Calculated properties

Calculations on gaseous Te(SiMe3)Cl with PBE0-D3(BJ) yield a central-atom-to-ligand Te-Si distance of 2.529 angstrom, a central-atom-to-ligand Te-Cl distance of 2.355 angstrom, an IAO atomic charge at the Te center of 0.14 e and a Bader charge of the central Te atom of -0.08 e. With ωB97X-D3(BJ), we obtain for gaseous Te(SiH3)Cl⁺ (doublet, cation of: chloro(silyl)tellurium) a Te–Si distance of 2.568 angstrom, a Te–Cl distance of 2.252 angstrom and a Cl-Te-Si bond angle of 94 degrees.